{"compound": "Rb3TaNb2O9", "space_group": "Cm", "method": "PBEsol", "mean distance from the Rb site to its 12 nearest neighbours [Å]": 2.865}